MgZr₃ [I4/mmm, no. 139] | r2SCAN meta-GGA | interband contribution to ε_2 at 3 eV 16 | interband contribution to ε_2 at 5 eV 6.0
Hf₂Zn₂Al [P4/mbm, no. 127] | r2SCAN meta-GGA | interband contribution to ε_2 at 3 eV 12 | interband contribution to ε_2 at 5 eV 9.4
SnAsSe₃ [P6₃mc, no. 186] | r2SCAN+rVV10 | interband contribution to ε_2 at 0.5 eV 4.3 | interband contribution to ε_2 at 0.75 eV 0.66 | interband contribution to ε_2 at 1 eV 11 | interband contribution to ε_2 at 1.25 eV 23 | interband contribution to ε_2 at 1.5 eV 14 | interband contribution to ε_2 at 2 eV 25
VMoNi [P4/nmm, no. 129] | r2SCAN meta-GGA | interband contribution to ε_2 at 0.5 eV 48 | interband contribution to ε_2 at 0.75 eV 39 | interband contribution to ε_2 at 1 eV 49 | interband contribution to ε_2 at 1.25 eV 50 | interband contribution to ε_2 at 1.5 eV 54 | interband contribution to ε_2 at 2 eV 41
MoCrPt₆ [P4/mmm, no. 123] | r2SCAN meta-GGA | interband contribution to ε_2 at 3 eV 21 | interband contribution to ε_2 at 5 eV 6.3
Ta2Ru5SnB2 [P4/mbm] | r2SCAN meta-GGA | interband contribution to ε_2 at 0.5 eV 29 | interband contribution to ε_2 at 0.75 eV 9.0 | interband contribution to ε_2 at 1 eV 11 | interband contribution to ε_2 at 1.25 eV 14 | interband contribution to ε_2 at 1.5 eV 22 | interband contribution to ε_2 at 2 eV 25
HfTi₂Bi [P4/mmm, no. 123] | r2SCAN meta-GGA | interband contribution to ε_2 at 3 eV 18 | interband contribution to ε_2 at 5 eV 10
half-Heusler YbPtSb | r2SCAN meta-GGA | interband contribution to ε_2 at 0.5 eV 28 | interband contribution to ε_2 at 0.75 eV 14 | interband contribution to ε_2 at 1 eV 9.2 | interband contribution to ε_2 at 1.25 eV 5.1 | interband contribution to ε_2 at 1.5 eV 3.1 | interband contribution to ε_2 at 2 eV 4.3